Simulation summary

compound  symmetry  method  remark  result
cubic Al2Sc  Fd-3m  RPBE on rescaled r2SCAN geometries  not checked against measurements  bulk ballistic conductance per area at 300 K (along [01-1]) 0.533 ×10¹⁵ S/m²
Nb3Al  Pm-3n  RPBE on rescaled r2SCAN geometries  not checked against measurements  bulk ballistic conductance per area at 300 K (along [110]) 0.989 ×10¹⁵ S/m²